Computed values

Q: What does hybrid DFT (HSE06) give for Hf3MoSe5Te3 [P3m1] (remark: doubtful: it includes the strain energy of another functional's geometry)?
A: The heat of formation is -1.0 eV atom⁻¹.

Q: What does SCAN give for Al2In2La [I4/mmm] (remark: doubtful: it includes the strain energy of another functional's geometry)?
A: The heat of formation is -0.4 eV atom⁻¹.

Task: estimate the DFT (LDA) result for Sr3Na3AsSb2 [P-62m].
Answer: heat of formation -1.0 eV atom⁻¹

Q: What does DFT (LDA) give for GaAuO2 [P63/mmc]?
A: The heat of formation is -1.5 eV atom⁻¹.

Task: estimate the hybrid DFT (HSE06) result for Hf4GaPb [I422].
Answer: heat of formation -0.3 eV atom⁻¹

Task: estimate the DFT-PBEsol result for CoCu2SiSe4 [I-42m].
Answer: heat of formation -0.2 eV atom⁻¹

Q: What does DFT-PBEsol give for Al2Mo3Nb3C4 [P3m1]?
A: The heat of formation is -0.3 eV atom⁻¹.

Q: What does rVV10 give for WZrS4 [Cm]?
A: The heat of formation is -1.1 eV atom⁻¹.

Task: estimate the DFT-PBEsol result for YLaO3 [P21/m].
Answer: heat of formation -3.5 eV atom⁻¹

Q: What does DFT (r2SCAN) give for InLaSi [P63/mmc]?
A: The heat of formation is -0.6 eV atom⁻¹.

Task: estimate the DFT (LDA) result for AlB4N5 [I-4m2] (remark: doubtful: it includes the strain energy of another functional's geometry).
Answer: heat of formation -1.4 eV atom⁻¹

Task: estimate the DFT-PBEsol result for Zr4N2AsSb [P-6m2].
Answer: heat of formation -1.4 eV atom⁻¹